DFT results

Calculations on a (0 0 1) slab of η-AuSn4 (Ccce, #68) (t_film = 10.0 Å) with PBE yield an E_surf of 0.41 J/m².
Calculations on a (11-20) slab of rhombohedral K4PtPd (R-3m, #166) (t_film = 10.7 Å) with r²SCAN+rVV10+SOC (remark: doubtful: it includes the strain energy of another functional's geometry) yield an E_surf of 0.32 J/m².
Calculations on a (11-20) slab of delta1-molybdenum mononitride (t_film = 4.3 Å) with PBE yield an E_surf of 1.97 J/m².
With PET-MAD-S 1.6 (machine-learned potential), we obtain for the (10-11) surface of GeSb2Te4 (R-3m) (7.3 Å film) an E_surf of 0.21 J/m².
With PBE, we obtain for a (0 1 0) slab of monoclinic ordered Sn0.5Si2.5C (Cm, #8) (t_film = 5.4 Å) an E_surf of 1.19 J/m².
With PET-MAD-S 1.6+D3(BJ) (machine-learned potential), we obtain for a (0001) slab of phenacite-type germanium(IV) nitride (t_film = 4.6 Å) an E_surf of 2.49 J/m².
With rigid-ion Morse (force field), we obtain for the (001) surface of MgO (Fm-3m) (4.3 Å film) an E_surf of 1.10 J/m². Experimentally, the (001) surface of MgO (Fm-3m) has a surface energy of 1.2 J/m² ((001) face, extrapolated to 0 K).
With MACE-MPA-0 (machine-learned potential), we obtain for a (1 0 0) slab of orthorhombic V2RuCoSi2 (Pmn2_1, #31) (t_film = 7.4 Å) an E_surf of 2.45 J/m².